With PBEsol, we obtain for niobium incorporated on the hafnium sublattice in Sr2HfTiO6 (I4/m, tetragonal) (1 out of 4) a lattice parameter a of 5.593 Å, a lattice parameter c of 8.026 Å, a mean dopant-site bond length (CN = 6) of 1.997 Å and a volume change per atom of -0.450 %.